Calculated properties

With BEEF-vdW, we obtain for InGeSb₂ [R3̄m] a volume per atom of 27.6 Å3/atom. Calculations on MgAgZn₂ [I4/mmm] with hybrid DFT (HSE06) yield a lowest zone-center optical phonon frequency (negative if imaginary) of 108.6 cm^-1. Calculations on KCaBiI₆ [P312] ((0001)-plane biaxial strain: -0.8%) with DFT (r2SCAN) yield a lattice strain perpendicular to the (0001) planes of 1.048 %. Calculations on Pt₂AuLi₃ [P4/mmm] (at 3 gigapascals) with CHGNet 0.3.0 (machine-learned potential) yield a volume per atom of 14.1 Å3/atom. With DD-r2SCANH, we obtain for NaLa₂TaS₄O₂ [P1] a calculated minimum vertical band gap of 2.905 eV. Calculations on MgPbSn₂Te₄ [P2/m] with hybrid DFT (HSE06) (remark: doubtful: it includes the strain energy of another functional's geometry) yield a formation energy from the elements of -0.46 eV atom⁻¹. With DFT-PBEsol, we obtain for Heusler MnCo₂Sn (applied [110]–[001] shear of +1.12%) a net magnetization of 1.25 μ_B/atom. Measurements on unstrained MnCo2Sn (Fm-3m) find a saturation moment per atom of 1.24 μB (low temperature compared to Tc, SQUID magnetometry). Calculations on Ra3SrS4 [Cmmm] with DFT (r2SCAN) yield a static dielectric constant ε_0 of 13.7. Calculations on ordered Ta₀.₅Nb₀.₅SiAs [P4mm] with DFT-PBEsol yield an electron-phonon resistivity at 300 K of 41.9 micro-ohm cm. Calculations on TaW3Mo4 [Pmmm] (+0.75% biaxial strain in the (100) plane) with PET-OMat-S (machine-learned potential) yield a volume per atom of 16.3 Å3/atom. With DFT (r2SCAN), we obtain for Hf₂ZrTi₃N₆ [C2/m] (-0.8% [100] uniaxial strain) a lattice parameter along the a axis of 5.368 angstrom, a b-axis lattice constant of 9.388 angstrom, a unit cell dimension c of 5.370 angstrom, a density ρ of 8.802 g/cm^3, a mean NN distance of 2.167 angstrom and a minimum first-shell coordination distance d_min of Hf of 2.218 angstrom. With r2SCAN+D3(BJ), we obtain for calcium hafnate (CaHfO₃) [Cmcm] a formation energy from the elements of -3.65 eV atom⁻¹. Experiment gives CaHfO3 (Pnma) a formation enthalpy of -425.1 kcal/mol (298 K).